Calculated properties

WIrGe (F-43m) by LAK => volume per atom 17 A^3/atom